Relaxed structures from a DFT study of an adlayer of CH3C on Rh(100)

They can include metastable forms and reference structures, such as a clean host or a free molecule. Learned potentials proposed many of the starting structures, and made any amorphous part.

A slab (C20H30Rh80), relaxed in rev-vdW-DF2 with the first 48 atoms held:
130
Lattice="10.7803 0 0 0 10.7803 0 0 0 25" pbc="T T F"
Rh 0 0 6
Rh 2.695 0 6
Rh 5.39 0 6
Rh 8.085 0 6
Rh 0 2.695 6
Rh 2.695 2.695 6
Rh 5.39 2.695 6
Rh 8.085 2.695 6
Rh 0 5.39 6
Rh 2.695 5.39 6
Rh 5.39 5.39 6
Rh 8.085 5.39 6
Rh 0 8.085 6
Rh 2.695 8.085 6
Rh 5.39 8.085 6
Rh 8.085 8.085 6
Rh 1.347 1.347 7.906
Rh 4.043 1.347 7.906
Rh 6.738 1.347 7.906
Rh 9.433 1.347 7.906
Rh 1.347 4.043 7.906
Rh 4.043 4.043 7.906
Rh 6.738 4.043 7.906
Rh 9.433 4.043 7.906
Rh 1.347 6.738 7.906
Rh 4.043 6.738 7.906
Rh 6.738 6.738 7.906
Rh 9.433 6.738 7.906
Rh 1.347 9.433 7.906
Rh 4.043 9.433 7.906
Rh 6.738 9.433 7.906
Rh 9.433 9.433 7.906
Rh 0 0 9.811
Rh 2.695 0 9.811
Rh 5.39 0 9.811
Rh 8.085 0 9.811
Rh 0 2.695 9.811
Rh 2.695 2.695 9.811
Rh 5.39 2.695 9.811
Rh 8.085 2.695 9.811
Rh 0 5.39 9.811
Rh 2.695 5.39 9.811
Rh 5.39 5.39 9.811
Rh 8.085 5.39 9.811
Rh 0 8.085 9.811
Rh 2.695 8.085 9.811
Rh 5.39 8.085 9.811
Rh 8.085 8.085 9.811
Rh 4.056 1.333 11.629
Rh 6.731 9.437 11.628
Rh 1.352 1.35 11.722
Rh 6.751 1.352 11.719
Rh 9.437 1.376 11.687
Rh 4.044 4.038 11.718
Rh 6.756 4.043 11.681
Rh 1.345 4.051 11.717
Rh 9.441 4.056 11.736
Rh 1.335 6.734 11.735
Rh 4.013 6.73 11.684
Rh 6.728 6.735 11.716
Rh 9.431 6.741 11.711
Rh 1.346 9.421 11.688
Rh 4.035 9.421 11.718
Rh 9.433 9.445 11.719
Rh 10.772 0.057 13.648
Rh 2.769 2.631 13.606
Rh 5.43 2.678 13.628
Rh 5.344 5.388 13.641
Rh 5.392 8.1 13.624
Rh 8.059 8.108 13.612
Rh 2.708 10.748 13.639
Rh 5.388 10.777 13.618
Rh 8.06 10.772 13.633
Rh 8.166 2.695 13.792
Rh 0.055 2.806 13.795
Rh 2.596 5.345 13.814
Rh 8.045 5.353 13.779
Rh 2.691 8.015 13.771
Rh 0.031 8.139 13.782
Rh 10.687 5.501 13.857
C 4.107 1.307 14.607
C 6.687 9.456 14.606
C 9.376 1.15 14.683
C 6.551 4.04 14.662
C 4.227 6.772 14.669
C 9.227 6.933 14.72
C 1.338 9.63 14.668
C 1.662 3.722 14.804
C 9.441 4.056 14.771
C 1.34 6.746 14.777
C 4.262 1.235 16.116
C 6.545 9.515 16.116
C 9.365 0.924 16.182
C 6.316 3.968 16.16
C 4.473 6.78 16.166
C 8.981 7.134 16.204
C 1.391 9.85 16.169
C 1.814 3.529 16.289
C 9.47 4.108 16.273
C 1.336 6.812 16.279
H 1.458 0.149 16.378
H 5.325 1.18 16.397
H 5.236 3.88 16.358
H 5.555 6.702 16.36
H 5.483 9.541 16.408
H 9.304 10.623 16.387
H 3.765 0.343 16.531
H 1.738 2.454 16.527
H 7.941 6.858 16.45
H 9.117 8.196 16.47
H 7.022 10.416 16.534
H 3.841 2.115 16.619
H 6.807 3.094 16.621
H 2.8 3.891 16.629
H 10.229 4.818 16.621
H 4.137 7.719 16.641
H 6.993 8.641 16.61
H 2.267 9.368 16.634
H 10.284 1.287 16.674
H 8.499 1.403 16.671
H 9.715 3.14 16.72
H 8.52 4.441 16.701
H 6.66 4.873 16.688
H 1.216 5.825 16.741
H 3.985 5.936 16.683
H 2.268 7.228 16.671
H 0.535 7.455 16.655
H 0.489 9.477 16.683
H 1.058 4.029 16.903
H 9.625 6.547 16.867

A slab (C20H30Rh80), relaxed in rev-vdW-DF2 with the first 48 atoms held:
130
Lattice="10.7803 0 0 0 10.7803 0 0 0 25" pbc="T T F"
Rh 0 0 6
Rh 2.695 0 6
Rh 5.39 0 6
Rh 8.085 0 6
Rh 0 2.695 6
Rh 2.695 2.695 6
Rh 5.39 2.695 6
Rh 8.085 2.695 6
Rh 0 5.39 6
Rh 2.695 5.39 6
Rh 5.39 5.39 6
Rh 8.085 5.39 6
Rh 0 8.085 6
Rh 2.695 8.085 6
Rh 5.39 8.085 6
Rh 8.085 8.085 6
Rh 1.347 1.347 7.906
Rh 4.043 1.347 7.906
Rh 6.738 1.347 7.906
Rh 9.433 1.347 7.906
Rh 1.347 4.043 7.906
Rh 4.043 4.043 7.906
Rh 6.738 4.043 7.906
Rh 9.433 4.043 7.906
Rh 1.347 6.738 7.906
Rh 4.043 6.738 7.906
Rh 6.738 6.738 7.906
Rh 9.433 6.738 7.906
Rh 1.347 9.433 7.906
Rh 4.043 9.433 7.906
Rh 6.738 9.433 7.906
Rh 9.433 9.433 7.906
Rh 0 0 9.811
Rh 2.695 0 9.811
Rh 5.39 0 9.811
Rh 8.085 0 9.811
Rh 0 2.695 9.811
Rh 2.695 2.695 9.811
Rh 5.39 2.695 9.811
Rh 8.085 2.695 9.811
Rh 0 5.39 9.811
Rh 2.695 5.39 9.811
Rh 5.39 5.39 9.811
Rh 8.085 5.39 9.811
Rh 0 8.085 9.811
Rh 2.695 8.085 9.811
Rh 5.39 8.085 9.811
Rh 8.085 8.085 9.811
Rh 4.038 1.341 11.628
Rh 1.363 9.447 11.629
Rh 6.741 1.337 11.716
Rh 1.343 1.361 11.719
Rh 9.433 1.366 11.681
Rh 1.319 4.047 11.687
Rh 4.031 4.042 11.719
Rh 6.734 4.041 11.711
Rh 9.419 4.051 11.737
Rh 1.345 6.742 11.722
Rh 4.054 6.736 11.688
Rh 6.741 6.724 11.735
Rh 9.424 6.735 11.716
Rh 4.054 9.425 11.718
Rh 6.745 9.403 11.684
Rh 9.437 9.434 11.718
Rh 0.017 0.042 13.629
Rh 5.376 0.001 13.624
Rh 2.704 2.669 13.632
Rh 5.368 2.668 13.612
Rh 2.636 5.381 13.649
Rh 2.727 8.097 13.639
Rh 0.065 8.161 13.606
Rh 8.087 10.733 13.642
Rh 2.699 10.777 13.619
Rh 8.123 2.655 13.78
Rh 0 2.777 13.792
Rh 5.335 5.421 13.783
Rh 10.668 5.447 13.794
Rh 8.13 7.987 13.814
Rh 5.461 8.081 13.771
Rh 7.973 5.297 13.857
C 4.02 1.296 14.606
C 1.388 9.497 14.607
C 9.435 1.161 14.663
C 6.543 3.835 14.721
C 1.546 3.983 14.683
C 3.843 6.726 14.668
C 6.703 9.616 14.669
C 9.421 4.053 14.771
C 6.729 6.729 14.777
C 9.754 7.054 14.804
C 3.962 1.153 16.116
C 1.459 9.653 16.116
C 9.505 0.928 16.161
C 6.343 3.587 16.204
C 1.771 3.97 16.183
C 3.624 6.777 16.169
C 6.696 9.86 16.166
C 9.369 4.087 16.273
C 6.659 6.728 16.279
C 9.947 7.206 16.289
H 3.931 0.091 16.407
H 6.778 0.161 16.362
H 6.618 2.546 16.447
H 2.852 3.905 16.389
H 2.543 6.837 16.378
H 9.589 10.628 16.362
H 1.52 10.715 16.397
H 3.063 1.634 16.535
H 5.282 3.725 16.472
H 0.242 7.126 16.528
H 2.347 9.15 16.533
H 10.382 1.416 16.621
H 4.837 1.597 16.61
H 8.652 4.84 16.618
H 4.098 7.657 16.634
H 9.59 8.194 16.627
H 0.575 9.238 16.619
H 5.755 9.527 16.639
H 8.601 1.277 16.688
H 1.288 3.105 16.669
H 9.046 3.135 16.705
H 10.335 4.343 16.718
H 1.41 4.889 16.675
H 4.003 5.878 16.684
H 6.035 5.914 16.656
H 7.648 6.633 16.744
H 6.219 7.651 16.666
H 7.537 9.367 16.683
H 6.933 4.227 16.867
H 9.442 6.453 16.903

A slab (C20H30Rh80), relaxed in rev-vdW-DF2 with the first 48 atoms held:
130
Lattice="10.7803 0 0 0 10.7803 0 0 0 25" pbc="T T F"
Rh 0 0 6
Rh 2.695 0 6
Rh 5.39 0 6
Rh 8.085 0 6
Rh 0 2.695 6
Rh 2.695 2.695 6
Rh 5.39 2.695 6
Rh 8.085 2.695 6
Rh 0 5.39 6
Rh 2.695 5.39 6
Rh 5.39 5.39 6
Rh 8.085 5.39 6
Rh 0 8.085 6
Rh 2.695 8.085 6
Rh 5.39 8.085 6
Rh 8.085 8.085 6
Rh 1.347 1.347 7.906
Rh 4.043 1.347 7.906
Rh 6.738 1.347 7.906
Rh 9.433 1.347 7.906
Rh 1.347 4.043 7.906
Rh 4.043 4.043 7.906
Rh 6.738 4.043 7.906
Rh 9.433 4.043 7.906
Rh 1.347 6.738 7.906
Rh 4.043 6.738 7.906
Rh 6.738 6.738 7.906
Rh 9.433 6.738 7.906
Rh 1.347 9.433 7.906
Rh 4.043 9.433 7.906
Rh 6.738 9.433 7.906
Rh 9.433 9.433 7.906
Rh 0 0 9.811
Rh 2.695 0 9.811
Rh 5.39 0 9.811
Rh 8.085 0 9.811
Rh 0 2.695 9.811
Rh 2.695 2.695 9.811
Rh 5.39 2.695 9.811
Rh 8.085 2.695 9.811
Rh 0 5.39 9.811
Rh 2.695 5.39 9.811
Rh 5.39 5.39 9.811
Rh 8.085 5.39 9.811
Rh 0 8.085 9.811
Rh 2.695 8.085 9.811
Rh 5.39 8.085 9.811
Rh 8.085 8.085 9.811
Rh 6.728 9.443 11.627
Rh 1.346 1.342 11.735
Rh 4.035 1.354 11.655
Rh 6.746 1.353 11.717
Rh 9.437 1.37 11.696
Rh 1.353 4.043 11.738
Rh 4.045 4.032 11.727
Rh 6.763 4.04 11.681
Rh 9.446 4.036 11.729
Rh 1.341 6.736 11.722
Rh 4.032 6.734 11.675
Rh 6.737 6.738 11.707
Rh 9.433 6.733 11.703
Rh 1.347 9.418 11.687
Rh 4.033 9.435 11.716
Rh 9.432 9.438 11.716
Rh 8.064 0.012 13.631
Rh 5.404 2.679 13.629
Rh 5.414 5.379 13.625
Rh 5.378 8.099 13.619
Rh 8.041 8.129 13.603
Rh 5.394 10.774 13.616
Rh 2.736 2.658 13.714
Rh 2.734 5.476 13.674
Rh 10.771 10.747 13.651
Rh 2.714 10.764 13.658
Rh 8.114 2.731 13.781
Rh 8.106 5.391 13.769
Rh 10.748 5.415 13.764
Rh 0 8.05 13.788
Rh 2.658 8.089 13.771
Rh 10.758 2.67 13.855
C 4.144 1.316 14.631
C 4.225 6.749 14.638
C 6.686 9.453 14.606
C 9.395 1.132 14.699
C 6.575 4.025 14.666
C 1.368 6.629 14.714
C 9.206 6.971 14.72
C 1.368 9.557 14.671
C 9.476 4.07 14.759
C 1.455 2.786 15.085
C 4.331 1.244 16.134
C 4.469 6.766 16.137
C 6.531 9.489 16.115
C 9.322 0.884 16.194
C 6.359 3.992 16.167
C 1.453 6.499 16.213
C 8.992 7.178 16.203
C 1.373 9.667 16.183
C 9.461 4.153 16.261
H 5.554 6.757 16.329
H 5.385 1.048 16.381
H 5.282 3.908 16.381
H 5.468 9.517 16.398
H 9.294 10.58 16.39
H 1.823 5.499 16.49
H 7.947 6.938 16.467
H 9.175 8.233 16.468
H 1.199 10.709 16.489
H 3.729 0.439 16.591
H 8.412 1.321 16.641
H 4.065 2.189 16.627
C 1.6 2.786 16.559
H 6.861 3.132 16.643
H 10.377 4.636 16.631
H 8.617 4.736 16.636
H 4.039 5.889 16.647
H 4.07 7.676 16.619
H 6.97 8.607 16.601
H 0.581 9.058 16.65
H 2.34 9.352 16.615
H 7.013 10.379 16.551
H 10.193 1.284 16.738
H 9.393 3.164 16.728
H 6.708 4.91 16.669
H 0.485 6.641 16.703
H 2.132 7.232 16.66
H 1.862 1.765 16.882
H 2.427 3.44 16.883
H 9.613 6.563 16.862
H 0.69 3.08 17.096

A slab (C24H36Rh80), relaxed in rev-vdW-DF2 with the first 48 atoms held:
140
Lattice="10.7803 0 0 0 10.7803 0 0 0 25" pbc="T T F"
Rh 0 0 6
Rh 2.695 0 6
Rh 5.39 0 6
Rh 8.085 0 6
Rh 0 2.695 6
Rh 2.695 2.695 6
Rh 5.39 2.695 6
Rh 8.085 2.695 6
Rh 0 5.39 6
Rh 2.695 5.39 6
Rh 5.39 5.39 6
Rh 8.085 5.39 6
Rh 0 8.085 6
Rh 2.695 8.085 6
Rh 5.39 8.085 6
Rh 8.085 8.085 6
Rh 1.347 1.347 7.906
Rh 4.043 1.347 7.906
Rh 6.738 1.347 7.906
Rh 9.433 1.347 7.906
Rh 1.347 4.043 7.906
Rh 4.043 4.043 7.906
Rh 6.738 4.043 7.906
Rh 9.433 4.043 7.906
Rh 1.347 6.738 7.906
Rh 4.043 6.738 7.906
Rh 6.738 6.738 7.906
Rh 9.433 6.738 7.906
Rh 1.347 9.433 7.906
Rh 4.043 9.433 7.906
Rh 6.738 9.433 7.906
Rh 9.433 9.433 7.906
Rh 0 0 9.811
Rh 2.695 0 9.811
Rh 5.39 0 9.811
Rh 8.085 0 9.811
Rh 0 2.695 9.811
Rh 2.695 2.695 9.811
Rh 5.39 2.695 9.811
Rh 8.085 2.695 9.811
Rh 0 5.39 9.811
Rh 2.695 5.39 9.811
Rh 5.39 5.39 9.811
Rh 8.085 5.39 9.811
Rh 0 8.085 9.811
Rh 2.695 8.085 9.811
Rh 5.39 8.085 9.811
Rh 8.085 8.085 9.811
Rh 1.343 1.333 11.704
Rh 4.047 1.318 11.703
Rh 6.717 1.367 11.736
Rh 9.412 1.404 11.666
Rh 1.326 4.028 11.711
Rh 4.022 3.991 11.696
Rh 6.733 4.048 11.717
Rh 9.411 4.069 11.721
Rh 1.356 6.705 11.703
Rh 4.05 6.711 11.692
Rh 6.773 6.76 11.677
Rh 9.463 6.756 11.713
Rh 1.366 9.406 11.674
Rh 4.051 9.409 11.704
Rh 6.733 9.448 11.681
Rh 9.438 9.456 11.699
Rh 8.078 0.067 13.614
Rh 10.753 0.055 13.573
Rh 5.386 5.41 13.565
Rh 2.616 2.534 13.681
Rh 10.67 2.776 13.739
Rh 2.804 7.921 13.678
Rh 8.164 8.183 13.697
Rh 2.668 5.186 13.794
Rh 8.117 5.549 13.78
Rh 0.164 8.123 13.786
Rh 5.536 8.083 13.752
Rh 2.667 10.585 13.794
Rh 5.317 10.709 13.771
Rh 5.254 2.705 13.882
Rh 8.038 2.747 13.857
Rh 0.007 5.451 13.888
C 9.466 1.226 14.684
C 3.915 1.262 14.728
C 6.537 6.542 14.747
C 4.049 9.165 14.736
C 6.909 9.579 14.691
C 1.389 3.747 14.778
C 9.306 4.148 14.77
C 4.274 4.344 14.812
C 1.546 6.697 14.753
C 9.465 7.04 14.763
C 1.053 9.733 14.798
C 6.663 2.554 15.156
C 9.608 1.063 16.173
C 3.836 1.179 16.229
C 6.485 6.508 16.241
C 9.431 7.354 16.242
C 4.072 8.886 16.22
C 7.001 9.757 16.186
C 1.383 3.47 16.261
C 9.263 4.269 16.269
C 4.3 4.497 16.295
C 1.611 6.63 16.256
C 1.05 9.824 16.291
H 9.595 0.001 16.439
H 3.534 7.953 16.425
H 8.884 8.292 16.399
H 10.572 1.449 16.529
H 2.032 2.614 16.471
H 7.975 10.176 16.456
H 1.15 0.093 16.604
H 2.896 0.725 16.569
C 6.669 2.369 16.625
H 0.394 3.175 16.607
H 8.313 4.723 16.578
H 4.065 5.531 16.577
H 6.716 5.502 16.622
H 2.575 6.23 16.588
H 5.487 6.771 16.612
H 10.428 7.522 16.645
H 5.085 8.731 16.588
H 6.234 10.449 16.558
H 4.655 0.585 16.653
H 3.898 2.165 16.697
H 5.29 4.29 16.706
H 10.062 4.904 16.668
H 0.841 5.97 16.673
H 7.194 7.184 16.718
H 1.492 7.599 16.745
H 0.116 9.444 16.729
H 8.827 1.547 16.762
H 9.335 3.306 16.784
H 3.585 3.863 16.826
H 6.891 8.837 16.771
H 1.874 9.284 16.759
H 7.017 1.355 16.86
H 1.703 4.3 16.901
H 8.97 6.588 16.874
H 3.636 9.667 16.851
H 5.685 2.476 17.088
H 7.356 3.066 17.124

A slab (C24H36Rh80), relaxed in rev-vdW-DF2 with the first 48 atoms held:
140
Lattice="10.7803 0 0 0 10.7803 0 0 0 25" pbc="T T F"
Rh 0 0 6
Rh 2.695 0 6
Rh 5.39 0 6
Rh 8.085 0 6
Rh 0 2.695 6
Rh 2.695 2.695 6
Rh 5.39 2.695 6
Rh 8.085 2.695 6
Rh 0 5.39 6
Rh 2.695 5.39 6
Rh 5.39 5.39 6
Rh 8.085 5.39 6
Rh 0 8.085 6
Rh 2.695 8.085 6
Rh 5.39 8.085 6
Rh 8.085 8.085 6
Rh 1.347 1.347 7.906
Rh 4.043 1.347 7.906
Rh 6.738 1.347 7.906
Rh 9.433 1.347 7.906
Rh 1.347 4.043 7.906
Rh 4.043 4.043 7.906
Rh 6.738 4.043 7.906
Rh 9.433 4.043 7.906
Rh 1.347 6.738 7.906
Rh 4.043 6.738 7.906
Rh 6.738 6.738 7.906
Rh 9.433 6.738 7.906
Rh 1.347 9.433 7.906
Rh 4.043 9.433 7.906
Rh 6.738 9.433 7.906
Rh 9.433 9.433 7.906
Rh 0 0 9.811
Rh 2.695 0 9.811
Rh 5.39 0 9.811
Rh 8.085 0 9.811
Rh 0 2.695 9.811
Rh 2.695 2.695 9.811
Rh 5.39 2.695 9.811
Rh 8.085 2.695 9.811
Rh 0 5.39 9.811
Rh 2.695 5.39 9.811
Rh 5.39 5.39 9.811
Rh 8.085 5.39 9.811
Rh 0 8.085 9.811
Rh 2.695 8.085 9.811
Rh 5.39 8.085 9.811
Rh 8.085 8.085 9.811
Rh 1.348 1.315 11.689
Rh 4.042 1.344 11.717
Rh 6.738 1.315 11.689
Rh 9.433 1.344 11.717
Rh 1.348 4.043 11.72
Rh 6.738 4.043 11.72
Rh 4.042 4.071 11.686
Rh 9.432 4.071 11.686
Rh 1.348 6.734 11.718
Rh 4.042 6.705 11.689
Rh 6.738 6.734 11.717
Rh 9.432 6.705 11.689
Rh 4.042 9.433 11.72
Rh 9.432 9.433 11.721
Rh 1.348 9.461 11.686
Rh 6.738 9.461 11.686
Rh 2.697 2.688 13.608
Rh 5.388 2.688 13.604
Rh 8.087 2.688 13.607
Rh 10.779 2.688 13.604
Rh 0.001 8.078 13.604
Rh 2.693 8.078 13.608
Rh 5.392 8.078 13.604
Rh 8.084 8.078 13.608
Rh 2.727 5.385 13.859
Rh 5.356 5.384 13.857
Rh 8.117 5.385 13.859
Rh 10.747 5.384 13.857
Rh 0.033 10.775 13.857
Rh 2.663 10.775 13.859
Rh 5.423 10.775 13.857
Rh 8.053 10.775 13.859
C 1.345 1.535 14.705
C 6.735 1.535 14.705
C 4.043 3.864 14.708
C 9.433 3.864 14.708
C 4.045 6.925 14.705
C 9.435 6.925 14.706
C 1.347 9.255 14.708
C 6.737 9.255 14.708
C 1.345 5.373 15.161
C 6.736 5.373 15.16
C 4.044 10.763 15.161
C 9.434 10.763 15.16
C 1.335 1.771 16.193
C 6.725 1.771 16.193
C 4.053 3.713 16.203
C 9.442 3.712 16.203
C 4.054 7.161 16.193
C 9.445 7.161 16.193
C 1.337 9.103 16.203
C 6.728 9.102 16.203
H 1.394 2.846 16.403
H 6.785 2.846 16.404
H 3.996 8.236 16.403
H 9.385 8.236 16.403
C 4.046 0.016 16.643
C 9.435 0.017 16.643
H 3.201 3.125 16.559
H 8.59 3.124 16.559
H 4.953 3.201 16.552
H 10.343 3.201 16.552
C 1.344 5.405 16.643
C 6.734 5.406 16.643
H 2.19 8.515 16.558
H 7.58 8.515 16.558
H 0.437 8.591 16.551
H 5.828 8.59 16.551
H 2.172 1.298 16.712
H 7.56 1.296 16.713
H 0.428 1.404 16.676
H 5.817 1.405 16.675
H 4.015 4.684 16.716
H 9.405 4.683 16.716
H 3.218 6.687 16.712
H 8.609 6.687 16.713
H 4.962 6.794 16.676
H 10.352 6.795 16.675
H 1.374 10.074 16.717
H 6.764 10.073 16.717
H 3.994 1.07 16.965
H 9.384 1.07 16.965
H 1.396 6.458 16.966
H 6.786 6.459 16.966
H 2.208 4.896 17.084
H 7.598 4.897 17.084
H 0.437 4.983 17.087
H 5.827 4.984 17.086
H 3.181 10.288 17.085
H 8.571 10.289 17.084
H 4.953 10.374 17.086
H 10.342 10.374 17.086

A slab (C24H36Rh80), relaxed in rev-vdW-DF2 with the first 48 atoms held:
140
Lattice="10.7803 0 0 0 10.7803 0 0 0 25" pbc="T T F"
Rh 0 0 6
Rh 2.695 0 6
Rh 5.39 0 6
Rh 8.085 0 6
Rh 0 2.695 6
Rh 2.695 2.695 6
Rh 5.39 2.695 6
Rh 8.085 2.695 6
Rh 0 5.39 6
Rh 2.695 5.39 6
Rh 5.39 5.39 6
Rh 8.085 5.39 6
Rh 0 8.085 6
Rh 2.695 8.085 6
Rh 5.39 8.085 6
Rh 8.085 8.085 6
Rh 1.347 1.347 7.906
Rh 4.043 1.347 7.906
Rh 6.738 1.347 7.906
Rh 9.433 1.347 7.906
Rh 1.347 4.043 7.906
Rh 4.043 4.043 7.906
Rh 6.738 4.043 7.906
Rh 9.433 4.043 7.906
Rh 1.347 6.738 7.906
Rh 4.043 6.738 7.906
Rh 6.738 6.738 7.906
Rh 9.433 6.738 7.906
Rh 1.347 9.433 7.906
Rh 4.043 9.433 7.906
Rh 6.738 9.433 7.906
Rh 9.433 9.433 7.906
Rh 0 0 9.811
Rh 2.695 0 9.811
Rh 5.39 0 9.811
Rh 8.085 0 9.811
Rh 0 2.695 9.811
Rh 2.695 2.695 9.811
Rh 5.39 2.695 9.811
Rh 8.085 2.695 9.811
Rh 0 5.39 9.811
Rh 2.695 5.39 9.811
Rh 5.39 5.39 9.811
Rh 8.085 5.39 9.811
Rh 0 8.085 9.811
Rh 2.695 8.085 9.811
Rh 5.39 8.085 9.811
Rh 8.085 8.085 9.811
Rh 9.427 1.333 11.728
Rh 1.335 1.355 11.73
Rh 4.033 1.415 11.681
Rh 6.741 1.355 11.725
Rh 1.351 4.035 11.725
Rh 6.725 4.035 11.73
Rh 9.423 3.975 11.681
Rh 4.037 4.057 11.728
Rh 1.372 6.743 11.678
Rh 4.055 6.75 11.697
Rh 6.732 6.738 11.676
Rh 9.438 6.718 11.693
Rh 1.342 9.432 11.676
Rh 6.762 9.428 11.678
Rh 9.445 9.421 11.697
Rh 4.048 9.453 11.693
Rh 2.688 0.042 13.599
Rh 5.363 0.034 13.57
Rh 8.079 5.349 13.599
Rh 10.753 5.357 13.57
Rh 8.146 8.015 13.679
Rh 2.756 8.155 13.679
Rh 2.693 5.517 13.79
Rh 5.352 5.497 13.762
Rh 0.124 8.041 13.76
Rh 5.514 8.129 13.76
Rh 8.084 10.653 13.79
Rh 10.742 10.674 13.762
Rh 2.703 2.737 13.862
Rh 5.336 2.73 13.851
Rh 8.093 2.653 13.862
Rh 10.726 2.661 13.851
C 4.037 1.184 14.703
C 9.427 4.206 14.703
C 6.93 6.632 14.691
C 4.059 6.993 14.729
C 9.45 9.177 14.729
C 1.54 9.539 14.691
C 9.415 1.233 14.758
C 4.025 4.157 14.758
C 1.089 6.478 14.761
C 6.479 9.692 14.761
C 1.32 2.661 15.166
C 6.71 2.729 15.166
C 4.078 0.958 16.185
C 9.469 4.432 16.185
C 7.071 6.579 16.188
C 4.064 7.212 16.218
C 9.454 8.958 16.218
C 1.681 9.591 16.188
C 9.441 1.112 16.255
C 4.052 4.278 16.255
C 0.993 6.409 16.254
C 6.383 9.762 16.255
H 9.12 5.438 16.433
H 9.699 7.911 16.44
H 4.308 8.259 16.439
H 3.729 10.733 16.433
H 8.094 6.835 16.492
H 2.703 9.334 16.493
H 8.611 0.505 16.638
H 10.369 0.646 16.61
H 5.092 1.033 16.577
C 1.317 2.587 16.645
C 6.707 2.802 16.645
H 10.482 4.356 16.577
H 4.979 4.743 16.61
H 3.221 4.884 16.638
H 1.406 5.465 16.646
H 6.853 5.574 16.579
H 10.726 6.456 16.57
H 5.335 9.714 16.57
H 1.463 10.596 16.579
H 6.795 10.706 16.646
H 9.382 2.09 16.742
H 3.992 3.3 16.741
H 3.104 7.001 16.686
H 6.418 7.273 16.72
H 1.026 8.898 16.719
H 8.493 9.167 16.685
H 3.456 1.645 16.763
H 8.845 3.745 16.762
H 4.789 6.598 16.753
H 1.492 7.228 16.777
H 6.882 8.943 16.778
H 10.177 9.573 16.753
H 1.615 1.572 16.951
H 7.005 3.816 16.953
H 7.431 2.11 17.094
H 5.731 2.621 17.1
H 0.34 2.766 17.1
H 2.041 3.278 17.095

A slab (C24H36Rh80), relaxed in rev-vdW-DF2 with the first 48 atoms held:
140
Lattice="10.7803 0 0 0 10.7803 0 0 0 25" pbc="T T F"
Rh 0 0 6
Rh 2.695 0 6
Rh 5.39 0 6
Rh 8.085 0 6
Rh 0 2.695 6
Rh 2.695 2.695 6
Rh 5.39 2.695 6
Rh 8.085 2.695 6
Rh 0 5.39 6
Rh 2.695 5.39 6
Rh 5.39 5.39 6
Rh 8.085 5.39 6
Rh 0 8.085 6
Rh 2.695 8.085 6
Rh 5.39 8.085 6
Rh 8.085 8.085 6
Rh 1.347 1.347 7.906
Rh 4.043 1.347 7.906
Rh 6.738 1.347 7.906
Rh 9.433 1.347 7.906
Rh 1.347 4.043 7.906
Rh 4.043 4.043 7.906
Rh 6.738 4.043 7.906
Rh 9.433 4.043 7.906
Rh 1.347 6.738 7.906
Rh 4.043 6.738 7.906
Rh 6.738 6.738 7.906
Rh 9.433 6.738 7.906
Rh 1.347 9.433 7.906
Rh 4.043 9.433 7.906
Rh 6.738 9.433 7.906
Rh 9.433 9.433 7.906
Rh 0 0 9.811
Rh 2.695 0 9.811
Rh 5.39 0 9.811
Rh 8.085 0 9.811
Rh 0 2.695 9.811
Rh 2.695 2.695 9.811
Rh 5.39 2.695 9.811
Rh 8.085 2.695 9.811
Rh 0 5.39 9.811
Rh 2.695 5.39 9.811
Rh 5.39 5.39 9.811
Rh 8.085 5.39 9.811
Rh 0 8.085 9.811
Rh 2.695 8.085 9.811
Rh 5.39 8.085 9.811
Rh 8.085 8.085 9.811
Rh 1.343 1.332 11.701
Rh 4.048 1.328 11.702
Rh 6.716 1.359 11.736
Rh 9.407 1.384 11.663
Rh 1.339 4.029 11.703
Rh 4.033 4.004 11.692
Rh 6.735 4.047 11.714
Rh 9.428 4.042 11.699
Rh 1.343 6.718 11.702
Rh 4.047 6.722 11.701
Rh 9.454 6.749 11.736
Rh 6.763 6.774 11.663
Rh 1.357 9.394 11.692
Rh 4.051 9.419 11.703
Rh 6.743 9.432 11.699
Rh 9.435 9.437 11.714
Rh 8.075 0.035 13.613
Rh 10.758 0.059 13.569
Rh 5.412 5.449 13.569
Rh 8.095 5.425 13.613
Rh 2.621 2.558 13.669
Rh 10.67 2.727 13.724
Rh 2.769 7.948 13.669
Rh 5.5 8.117 13.724
Rh 2.71 5.226 13.78
Rh 0.071 5.356 13.77
Rh 2.68 10.616 13.78
Rh 5.319 10.746 13.77
Rh 5.26 2.748 13.894
Rh 8.042 2.713 13.863
Rh 0.13 8.138 13.894
Rh 8.128 8.103 13.863
C 9.456 1.222 14.693
C 3.924 1.307 14.732
C 1.364 3.802 14.726
C 9.308 4.219 14.717
C 6.714 6.612 14.693
C 1.466 6.697 14.732
C 4.026 9.192 14.726
C 6.862 9.61 14.718
C 4.298 4.41 14.824
C 1.093 9.8 14.823
C 6.669 2.589 15.166
C 9.501 7.98 15.166
C 9.574 1.089 16.186
C 3.87 1.277 16.235
C 1.342 3.514 16.209
C 9.281 4.392 16.213
C 6.596 6.479 16.186
C 1.52 6.667 16.235
C 4.048 8.904 16.209
C 6.889 9.782 16.213
C 4.263 4.609 16.304
C 1.127 9.999 16.304
H 2.078 2.74 16.447
H 3.312 8.129 16.446
H 9.479 0.037 16.486
H 1.302 0.281 16.523
H 10.558 1.412 16.546
H 0.38 3.099 16.509
H 8.34 4.864 16.514
H 6.691 5.428 16.486
H 4.088 5.671 16.524
H 5.612 6.803 16.546
H 5.01 8.489 16.509
H 7.83 10.254 16.514
H 2.956 0.811 16.62
C 6.687 2.442 16.639
H 10.094 5.036 16.57
H 2.434 6.202 16.62
C 9.483 7.833 16.639
H 6.076 10.426 16.57
H 4.716 0.727 16.667
H 8.825 1.651 16.746
H 3.92 2.285 16.657
H 0.674 6.118 16.667
H 7.345 7.041 16.746
H 1.47 7.675 16.657
H 9.362 3.454 16.777
H 3.471 4.051 16.81
H 5.208 4.35 16.788
H 6.808 8.844 16.776
H 1.919 9.44 16.81
H 0.182 9.74 16.788
H 6.962 1.409 16.892
H 1.529 4.373 16.864
H 9.207 6.8 16.892
H 3.86 9.763 16.864
H 5.72 2.628 17.112
H 7.429 3.101 17.11
H 10.451 8.018 17.112
H 8.742 8.492 17.11
